Computed values

Formula  System  Theory  Remark  Result
Si(100)-(2×1), with one Br on each dimer atom  one impact of a neutral 50 eV Ar atom, incident along the normal, on a line that passes 0.93 Å from Br 2.1 Å above the top and 0.70 Å from Si at the top, slab at 0 K, depths below the host's highest atom, negative above it  r2SCAN molecular dynamics  one trajectory, not a mean  slab kinetic energy at 0.8 fs 0.00 eV; slab kinetic energy at 5 fs 0.00 eV; slab kinetic energy at 9.2 fs 0.00 eV; slab kinetic energy at 13.5 fs 0.07 eV; slab kinetic energy at 18.2 fs 1.70 eV; slab kinetic energy at 20.4 fs 5.10 eV
fluorinated m-HfO₂(1̄11) (18.3 F/nm²)  one impact of a neutral 25 eV Ar atom, incident at 75° from the normal, on a line that passes 0.66 Å from F 1.8 Å above the top and 1.29 Å from F 1.0 Å above the top, slab at 0 K, depths below the host's highest atom, negative above it  r2SCAN molecular dynamics  one trajectory, not a mean  slab kinetic energy at 1.2 fs 0.00 eV; slab kinetic energy at 7.1 fs 0.00 eV; slab kinetic energy at 13 fs 0.00 eV; slab kinetic energy at 18.9 fs 0.01 eV; slab kinetic energy at 24.9 fs 0.02 eV; slab kinetic energy at 30.8 fs 0.01 eV